{"formula": "Si", "sg": "Fd-3m", "case": "interstitial Ge at the 90° Shockley partial, Burgers vector 1/6⟨112⟩, line along ⟨110⟩, glide plane (111), core structure: glide set, with the double-period reconstruction, one defect per 15.4 Å of line", "xc": "dielectric-dependent r2SCAN hybrid on r2SCAN geometries", "remark": "the same calculation in r2SCAN missed its lab check; the core shifts or is rebuilt, so it depends on the defects' spacing", "defect–dislocation interaction energy at EF = Eg/2 above the VBM, attraction counted as positive, charge 0 at the core and +2 in bulk [eV]": 2.18}
{"formula": "GaAs", "sg": "F4̄3m, No. 216", "case": "substitutional Be on the Ga site at the Ga core of the undissociated 60° dislocation, Burgers vector 1/2⟨110⟩, line along ⟨110⟩, glide plane (111), core structure: glide set, with a 5/7 ring and a single period, one defect per 16.0 Å of line", "xc": "dielectric-dependent r2SCAN hybrid on r2SCAN geometries", "remark": "the same calculation in r2SCAN missed its lab check in Si; includes the potential of a charged line, which depends on the cell", "defect–dislocation interaction energy at defect charge q = -1, with attraction counted as positive [eV]": 0.29}
{"formula": "AlAs", "sg": "F-43m", "case": "B on Al's site at the Al core of the 90° Shockley partial, Burgers vector 1/6⟨112⟩, line along ⟨110⟩, glide plane (111), core structure: glide set, with the double-period reconstruction, one defect per 16.1 Å of line", "xc": "HSE06 on r2SCAN geometries", "remark": "the same calculation in r2SCAN missed its lab check in Si", "defect–dislocation interaction energy at defect charge q = 0, with attraction counted as positive [eV]": 0.59}
{"formula": "SiC", "sg": "P6₃mc, No. 186", "case": "Ge_Si at the Si core of the basal-plane 90° Shockley partial dislocation, 4H polytype, Burgers vector 1/3⟨1-100⟩, line along ⟨11-20⟩, glide plane (0001), core structure: glide set, with the double-period reconstruction, one defect per 12.3 Å of line", "xc": "dielectric-dependent r2SCAN hybrid on r2SCAN geometries", "remark": "the same calculation in r2SCAN missed its lab check in Si", "defect–dislocation interaction energy at defect charge q = 0, with attraction counted as positive [eV]": 0.27}
{"formula": "AlN", "sg": "P63mc", "case": "C on N's site at the perfect basal screw dislocation, Burgers vector 1/3⟨11-20⟩, line along ⟨11-20⟩, core structure: shuffle set, in the middle of a six-membered ring, one defect per 12.4 Å of line", "xc": "DFT (r2SCAN)", "remark": "this method missed its lab check in Si", "defect–dislocation interaction energy at defect charge q = -1, with attraction counted as positive [eV]": 0.75, "defect–dislocation interaction energy at defect charge q = +1, with attraction counted as positive [eV]": 1.97, "defect–dislocation interaction energy at defect charge q = 0, with attraction counted as positive [eV]": 1.40}
{"formula": "C", "sg": "Fd-3m", "case": "interstitial N at the 90° Shockley partial, Burgers vector 1/6⟨112⟩, line along ⟨110⟩, glide plane (111), core structure: glide set, with the double-period reconstruction, one defect per 10.1 Å of line", "xc": "DFT (r2SCAN)", "remark": "this method missed its lab check in Si; the core shifts or is rebuilt, so it depends on the defects' spacing", "defect–dislocation interaction energy at EF = Eg/2 above the VBM, attraction counted as positive, charge +1 at the core and 0 in bulk [eV]": 5.60, "defect–dislocation interaction energy at defect charge q = +1, with attraction counted as positive [eV]": 7.59, "defect–dislocation interaction energy at defect charge q = 0, with attraction counted as positive [eV]": 5.46, "defect–dislocation interaction energy at defect charge q = -1, with attraction counted as positive [eV]": 6.31}
{"formula": "GaN", "sg": "P6₃mc, No. 186", "case": "Mn substituting for Ga at an a-type threading edge dislocation (TED), Burgers vector 1/3⟨11-20⟩, line along [0001], glide plane (1-100), core structure: 8 ring, one defect per 10.4 Å of line", "xc": "HSE06 on r2SCAN geometries", "remark": "the same calculation in r2SCAN missed its lab check in Si; the clean core has a lower form, which was corrected for", "defect–dislocation interaction energy at EF = Eg/2 above the VBM, attraction counted as positive, charge -1 at the core and 0 in bulk [eV]": 1.36, "defect–dislocation interaction energy at defect charge q = +1, with attraction counted as positive [eV]": 1.85, "defect–dislocation interaction energy at defect charge q = -1, with attraction counted as positive [eV]": 1.38}
{"formula": "GaP", "sg": "F4̄3m, No. 216", "case": "substitutional Ni on the Ga site at the P-core 90° Shockley partial, Burgers vector 1/6⟨112⟩, line along ⟨110⟩, glide plane (111), core structure: glide set, with the double-period reconstruction, one defect per 15.4 Å of line", "xc": "DFT (r2SCAN)", "remark": "this method missed its lab check in Si; includes the potential of a charged line, which depends on the cell", "Eb to the dislocation (Eb > 0 attractive), EF − E_VBM = 0.45 eV [eV]": 0.99, "Eb to the dislocation (Eb > 0 attractive), EF − E_VBM = 1.15 eV [eV]": 1.45}
{"formula": "CdTe", "sg": "F-43m", "case": "Cd vacancy at the Cd core of the 30° Shockley partial, Burgers vector 1/6⟨112⟩, line along ⟨110⟩, glide plane (111), core structure: glide set, unreconstructed, one defect per 18.5 Å of line", "xc": "DFT (r2SCAN)", "remark": "this method missed its lab check in Si; includes the potential of a charged line, which depends on the cell", "Eb to the dislocation (Eb > 0 attractive), EF − E_VBM = 0.36 eV [eV]": 1.33, "Eb to the dislocation (Eb > 0 attractive), EF − E_VBM = 1.12 eV [eV]": 1.33}
{"formula": "Pt", "sg": "Fm-3m", "case": "Hf on Pt's site at the 1/2⟨110⟩ 60° dislocation, Burgers vector 1/2⟨110⟩, line along ⟨110⟩, glide plane (111), one defect per 8.3 Å of line", "xc": "r2SCAN on PBEsol geometries", "remark": "this method missed its lab check in other metals", "dislocation binding energy Eb (Eb > 0 means attraction) [eV]": 0.20}
{"formula": "AlSb", "sg": "F4̄3m, No. 216", "case": "substitutional Si on the Al site at the Sb-core 30° Shockley partial, Burgers vector 1/6⟨112⟩, line along ⟨110⟩, glide plane (111), core structure: glide set, with its core atoms paired along the line, one defect per 17.5 Å of line", "xc": "HSE06 on r2SCAN geometries", "remark": "the same calculation in r2SCAN missed its lab check in Si; the core shifts or is rebuilt, so it depends on the defects' spacing; includes the potential of a charged line, which depends on the cell", "Eb to the dislocation (Eb > 0 attractive), EF − E_VBM = 0.14 eV [eV]": 0.06, "Eb to the dislocation (Eb > 0 attractive), EF − E_VBM = 1.01 eV [eV]": 0.56}
{"formula": "ZnTe", "sg": "F-43m", "case": "Cl on Te's site at the Te core of the 30° Shockley partial, Burgers vector 1/6⟨112⟩, line along ⟨110⟩, glide plane (111), lowest core structure found, one defect per 17.3 Å of line", "xc": "HSE06 on r2SCAN geometries", "remark": "the same calculation in r2SCAN missed its lab check in Si; includes the potential of a charged line, which depends on the cell", "Eb to the dislocation (Eb > 0 attractive), EF − E_VBM = 0.5 eV [eV]": 1.35, "Eb to the dislocation (Eb > 0 attractive), EF − E_VBM = 2.08 eV [eV]": 0.78}
{"formula": "W", "sg": "Im3̄m, No. 229", "case": "substitutional Nb on the W site at the 1/2⟨111⟩ 71° mixed dislocation, 1/2⟨111⟩(110) slip system, dislocation line along ⟨111⟩, one defect every 8.2 Å along the dislocation", "xc": "RPBE on PBEsol geometries", "remark": "the same calculation in r2SCAN missed its lab check", "dislocation binding energy Eb (Eb > 0 means attraction) [eV]": 0.31}
{"formula": "InP", "sg": "F-43m", "case": "As on P's site at the P core of the 30° Shockley partial, Burgers vector 1/6⟨112⟩, line along ⟨110⟩, glide plane (111), core structure: glide set, with its core atoms paired along the line, one defect per 16.7 Å of line", "xc": "HSE06 on r2SCAN geometries", "remark": "the same calculation in r2SCAN missed its lab check in Si", "Eb to the dislocation (Eb > 0 attractive), EF − E_VBM = 0.55 eV [eV]": 0.09, "Eb to the dislocation (Eb > 0 attractive), EF − E_VBM = 1.29 eV [eV]": 0.10}
{"formula": "ZnO", "sg": "P63mc", "case": "As on O's site at the perfect basal screw dislocation, Burgers vector 1/3⟨11-20⟩, line along ⟨11-20⟩, core structure: shuffle set, in the middle of a six-membered ring, one defect per 12.9 Å of line", "xc": "dielectric-dependent r2SCAN hybrid on r2SCAN geometries", "remark": "the same calculation in r2SCAN missed its lab check in Si; the core shifts or is rebuilt, so it depends on the defects' spacing", "defect–dislocation interaction energy at EF = Eg/2 above the VBM, attraction counted as positive, charge +3 at the core and +1 in bulk [eV]": 2.94}